| crystal | system | theory | remark | result |
|---|---|---|---|---|
| bixbyite In2O3 | nearest-neighbor Ga_In–N_O pair, charge 0, spin 1/2, on the In site with 6 O at a mean 2.19 Å, about C1 symmetry, nucleus: O with 4 In at 2.15 to 2.22 Å, 2.88 Å from the atom with the most spin | PBEsol on HSE06 geometries | - | a_iso(¹⁷O) -5.13 MHz; uniaxial hyperfine constant b of the oxygen-17 nucleus (A∥ = a + 2b) -7.33 MHz; ¹⁷O quadrupolar coupling constant CQ 0.86 MHz; spin-up minus spin-down electron count in the atom's Voronoi cell 0.043 electrons |
| In-Ga-Zn oxide (amorphous, 2:3:1 metal atomic ratio) | O atom (bonded to 3 In and 1 Ga; 3.38 Å from the defect) at an O vacancy (charge +2; the missing O was bonded to 1 In and 2 Ga; nearest metals Ga at 2.3 Å, Ga at 2.4 Å, In at 2.6 Å, Zn at 2.8 Å and Ga at 3.1 Å) | r2SCAN meta-GGA | such values missed their lab check; a learned potential made the glass; includes a lasting rearrangement of the glass | ¹⁷O quadrupolar coupling constant C_Q 2.63 MHz; EFG tensor asymmetry 0.55 |